{"formula": "amorphous InGaZnO4 of low density (5.53 g/cm³)", "case": "Zn atom (bonded to 4 O at 1.92 to 2.09 Å), defect-free, quenched sample 3", "xc": "LAK on r2SCAN geometries", "remark": "such values missed their lab check; a learned potential made the glass", "QCC C_Q for Zn-67 [MHz]": 23.1}